First-principles data

Crystal, Case, Method, Remark, Core-level In 3d binding-energy shift (relative to its element's mean in the defect-free film) [eV]
amorphous InGaO_x (In/Ga = 1/2), "In atom (with a share of the trapped electrons; neighbours O at 2.18, 2.21, 2.25 and 2.56 Å; nearest metal In at 3.06 Å; 3.71 Å from the defect) at interstitial H (charge -1; as a hydroxyl; nearest metals Ga at 2.4 Å, In at 2.8 Å, Ga at 2.9 Å, Ga at 3.1 Å and Ga at 3.4 Å)", HSE06 ΔSCF on r²SCAN geometries, "not checked against measurements; a learned potential made the glass; metals trap two of the electrons, and in HSE06 such forms are almost never as stable as charge +1; without the cell's charged background, about 0.2 eV higher per unit of positive charge", -0.52